According to DFT-r2SCAN, Cd$_{5}$S$_{2}$Se$_{3}$SnTe in #8 has a N(E) within ~0.4 eV of E$_{F}$ of 0.065 states/eV per atom.
At the WC level, Al$_{2}$Ir$_{2}$NiRh in #99 (at p = 5 GPa) shows a N(E) within ~0.4 eV of E$_{F}$ of 0.895 states/eV per atom.
At the r2SCAN+SOC level, Hf$_{2}$Ir$_{6}$Sc$_{3}$Ta in #65 shows a N(E) within ~0.4 eV of E$_{F}$ of 0.599 states/eV per atom.
At the BEEF-vdW level, tetragonal Ge$_{3}$Nb$_{5}$ (at p = 5 GPa) shows a N(E) within ~0.4 eV of E$_{F}$ of 0.448 states/eV per atom.
According to r2SCAN+rVV10, Co$_{2}$PdSe$_{4}$ in #2 (C2/m-type ordering) has a N(E) within ~0.4 eV of E$_{F}$ of 0.491 states/eV per atom.
At the TM level, PdSi$_{3}$Zr$_{3}$ in #12 shows a N(E) within ~0.4 eV of E$_{F}$ of 0.454 states/eV per atom.
At the DFT-PBEsol level, Co$_{6}$P$_{4}$Zr in #187 shows a N(E) within ~0.4 eV of E$_{F}$ of 0.670 states/eV per atom.
According to OFR2, Hf3Ti2Se9Te in P3m1 (-4.5% uniaxial strain along [11-20]) (remark: doubtful: the average over energy may be far from the value at the Fermi level itself, and can even change the other way) has a N(E) within ~0.4 eV of E$_{F}$ of 0.235 states/eV per atom.
According to mBEEF, Y6PbGe3Si4 in P1 (-4.5% biaxial strain in the (001) plane) has a N(E) within ~0.4 eV of E$_{F}$ of 0.388 states/eV per atom.
At the rSCAN level, ZrIrSi in Pnma shows a N(E) within ~0.4 eV of E$_{F}$ of 0.504 states/eV per atom.
According to optB88-vdW, ordered YTi$_{0.5}$Hf$_{1.5}$Ir$_{3}$ in #71 has a N(E) within ~0.4 eV of E$_{F}$ of 0.692 states/eV per atom.
At the DFT-r2SCAN level, Al$_{3}$Hf$_{2}$Mn$_{4}$ in #164 (ferromagnetic) shows a N(E) within ~0.4 eV of E$_{F}$ of 0.549 states/eV per atom, a spin polarisation in the vicinity of the Fermi level of -42.01 % and a largest local spin magnetic moment μ$_{spin}$ of 2.296 μ_B.